formula	system	functional	remark	net growth per cycle of molybdenum at a deposition temperature of 100 °C [atoms/nm²]	net growth per cycle of molybdenum at a deposition temperature of 200 °C [atoms/nm²]
thermal ALD of Mo on Mo(110) from Mo(N(CH3)2)4, then NH3, then H2	doses: 10 Pa for 2 s then 100 Pa for 10 s then 100 Pa for 10 s, with 5 s purges	a mean-field microkinetic model on optB88-vdW//rev-vdW-DF2 (worse than guessing on published processes)	this model missed its lab check; the model has no sink for the precursor's carbon, so any that stays limits growth; saturation is unsure, as dense layers rebuild the surface; no growth of Mo, with solid C favoured; that may be false, as this functional puts deposition too far uphill	0.00	0.00